underdense amorphous InGaZnO$_{4}$ of density 5.24 g/cm³, metal atom (of those within 4 Å) whose 1s level changes most at an O vacancy (charge +2) by r2SCAN ΔSCF (remark: not checked against measurements; a learned potential made the glass; some sites aren't minima in HSE06; most sites include a lasting rearrangement of the glass) → 1-standard-deviation spread of the Zn 2p XPS chemical shift over the 20 sites at which that atom is zinc 0.52 eV